Calculated properties

Q: What does HSE06 on r2SCAN geometries give for O_i at the As core of the perfect 60° dislocation in GaAs (gallium(III) arsenide) [#216] (Burgers vector 1/2⟨110⟩, line along ⟨110⟩, glide plane (111), core structure: glide set, with a 5/7 ring and a single period, one defect per 16.0 Å of line) (remark: not checked against measurements)?
A: The most stable charge state (at the core, Fermi level at mid-gap) is 0.00 e, the most stable charge state (in the bulk, Fermi level at mid-gap) is 0.00 e, the transition level above the bulk valence band (+2/0, at the core) is 0.67 eV and the transition level above the bulk valence band (0/-2, in the bulk) is 1.26 eV.

Q: What does r2SCAN+rVV10 give for O₂ adsorbed on α-quartz SiO₂(101̄0) with 7.6 vicinal silanol groups per square nanometre (associative (non-dissociative) adsorption at 0.76 nm⁻²)?
A: The deformation energy of the surface is 0.00 eV, the deformation energy of the adsorbate is 0.00 eV, the interaction energy of the deformed adsorbate and surface is -0.14 eV, the nonlocal dispersion term of the adsorption energy is -0.09 eV, the zero-point energy change on adsorption is 0.02 eV and the highest harmonic wavenumber of the adsorbate is 1623 cm-1.

Q: What does r2SCAN+rVV10//rev-vdW-DF2 give for the dissociation of adsorbed SiF₂I into adsorbed SiF₂ and I on the Si/Ti-terminated Ti₅Si₃(0001) surface (remark: the same calculation in rev-vdW-DF2 missed its lab check; run without spin, with rev-vdW-DF2's change with spin added; the program warned about an electronic state; the barrier may be far too high, as the top wasn't joined to the reactant; no saddle, as the path falls straight to the products)?
A: The energy of the proposed path's top above the adsorbed reactant is 0.66 eV.

Q: What does r²SCAN give for an O atom (bonded to 1 In and 2 Ga; 3.43 Å from the defect) at an O vacancy (charge 0; the missing O was bonded to 2 In and 1 Ga; nearest metals Ga at 1.7 Å, In at 1.9 Å, In at 2.4 Å, In at 3.0 Å and Ga at 3.1 Å) in amorphous indium-gallium oxide (2:1 In:Ga) (remark: not checked against measurements; a learned potential made the glass; with the core hole its sign may differ)?
A: The initial-state O 1s binding-energy shift (relative to its element's mean in the defect-free film) is -0.04 eV and the initial-state O 1s binding-energy shift (relative to the same atom without the defect) is -0.11 eV.

Task: estimate the result of a mean-field microkinetic model on RPBE//rev-vdW-DF2 (worse than guessing on published processes) for thermal atomic layer deposition of iridium on the Ir(211) surface from Ir(EtCp)(chd) followed by NH₃ (doses: 10 Pa for 2 s then 100 Pa for 10 s, with 5 s purges, chd: 1,3-cyclohexadiene) (remark: this model missed its lab check; every site acts as a step edge in the model; the precursor already loosens a ligand as it lands; the model has no sink for the precursor's carbon, so any that stays limits growth; unlimited, CVD-like growth from an endless supply of gas; not yet steady).
Answer: net Ir growth per cycle (300 °C) 18 atoms/nm²

Task: estimate the LDA result for strontium-doped Hf₀.₅Zr₀.₅O₂ in the polar Pca2_1 phase, Sr on 3.12% of cation sites with compensating V_O on 1.56% of O sites (epitaxially strained to the (001) plane of the polar phase at 0% biaxial strain, in its own lowest-energy orientation, single Zr₁₆Hf₁₅SrO₆₃ SQS) (remark: not checked against measurements).
Answer: shortest edge of the pseudocubic cell 5.003 Å, middle edge of the pseudocubic cell 5.038 Å and longest edge of the pseudocubic cell 5.207 Å

Task: estimate the r2SCAN+rVV10 result for the etch step (*Si)2(*SiH)Si• + CH3Cl(g) → (*Si)2(*SiH)SiCl + CH3(g) (the dangling bond taking Cl from CH3Cl) on (2×1)-reconstructed Si(100) surface with each dimer atom capped by a single H (lateral cell size: 1.18 nm²).
Answer: length of the new Si-Cl bond in the product 2.08 Å

Q: What does HSE06 on r2SCAN geometries give for a Ga atom (bonded to 5 O at 1.85 to 2.07 Å) in amorphous indium-gallium oxide (1:5 In:Ga) (quenched sample no. 8, free of defects) (remark: such values missed their lab check; a learned potential made the glass)?
A: The quadrupole coupling C_Q of ⁷¹Ga is -14.9 MHz.